Computed values

chalcopyrite ZnSiAs2 [I-42d], As on Zn's site by r2SCAN with HSE06 band edges → number of unpaired electrons (q = +2) 1, number of unpaired electrons (q = +1) 0.00, number of unpaired electrons (q = 0) 1, number of unpaired electrons (q = -1) 0.00
GaAl2P3 [Cc, monoclinic], gadolinium on the gallium site (Gd_Ga), growth conditions most conducive to defect formation by r2SCAN with HSE06 band edges → formation energy with the Fermi level at midgap 2.28 eV